DFT results

TlHP2O7 (space group P21/c) by r2SCAN+rVV10 -> formation energy per atom -1.87 eV per atom
Ca2Au17 (space group R-3m, rhombohedral) by r2SCAN+rVV10 -> formation energy per atom -0.24 eV per atom
MgZnO2 (space group P3m1) by r²SCAN -> formation energy per atom -2.26 eV per atom
CaZnTeS (space group R3m) by r2SCAN+rVV10 -> formation energy per atom -1.30 eV per atom
MgTi3N4 (space group Cmmm, orthorhombic) by r²SCAN -> formation energy per atom -1.78 eV per atom
TaV2C2 (space group R3m, rhombohedral), no spin by r²SCAN -> formation energy per atom -0.58 eV per atom
MnGe2Te4 (space group R-3m, rhombohedral) by r2SCAN+rVV10 -> formation energy per atom -0.21 eV per atom
La16RePd15Sb32 (space group I-42m, tetragonal) by r2SCAN+rVV10 -> formation energy per atom -0.96 eV per atom
Rb2K3CuAs2 (space group P63/mmc, hexagonal) by r²SCAN -> formation energy per atom -0.43 eV per atom
Pt3Sn2OsTe6 (space group P-3m1, trigonal) by r2SCAN+rVV10 -> formation energy per atom -0.30 eV per atom
CsNa3Li12Ge4O16 (space group I4/m, tetragonal) by r²SCAN -> formation energy per atom -2.08 eV per atom
V5Mn6Ga (space group Immm, orthorhombic), no spin by r²SCAN -> formation energy per atom -0.09 eV per atom
AgIn3As2Te2 (space group P-4m2, tetragonal) by HSE06 -> formation energy per atom -0.37 eV per atom
ZrIrSb (space group F-43m, cubic) by r²SCAN -> formation energy per atom -1.11 eV per atom
Y3CuO6 (space group Ia-3, cubic) by r²SCAN -> formation energy per atom -2.91 eV per atom
K2Nb3Se6 (space group R32) by r²SCAN -> formation energy per atom -1.21 eV per atom
Ga3(NO2)4(NO3)16As (space group I-4, tetragonal) by HSE06+D3 -> formation energy per atom -0.34 eV per atom
ZrTi2Bi (space group Cmcm, orthorhombic) by r²SCAN -> formation energy per atom -0.23 eV per atom
Mg2Cd2TeSe3 (space group C2) by HSEsol -> formation energy per atom -0.99 eV per atom
alpha-ZnC2O4·2H2O by r2SCAN+rVV10 -> formation energy per atom -1.24 eV per atom
Ta5Ge3B (space group P63/mcm, hexagonal) by r²SCAN -> formation energy per atom -0.50 eV per atom
CsY3O5 (space group Pnma, orthorhombic) by r2SCAN+rVV10 -> formation energy per atom -3.48 eV per atom
Pb16CrZr15O48 (space group P1, triclinic) by r²SCAN -> formation energy per atom -2.65 eV per atom
Ca5Zn3 (space group I4/mcm, tetragonal) by r²SCAN -> formation energy per atom -0.20 eV per atom